First-principles data

Calculations on a Ga dopant on a Ge site in rutile germanium dioxide [P4_2/mnm, #136] (charge 0, spin 1/2, about Cs symmetry, nucleus: Ge with 6 O at 1.83 to 1.97 Å, 1.97 Å from the atom with the most spin) with DD-PBE0 on HSE06 geometries yield a germanium-73 quadrupole coupling constant (QCC) of 23.1 MHz and a N↑ − N↓ in the atom's Voronoi cell of -0.008 electrons.